substitutional Ga replacing one Ti atom at a depth of 2.2 Å beneath the TiN(100) surface | rev-vdW-DF2 | height of Ga above the clean surface's top atoms -2.16 Å | displacement of Ga from the lattice site 0.04 Å | distance from Ga to the nearest N 2.09 Å | Bader charge of Ga 1.59 e | largest displacement of a host atom 0.04 Å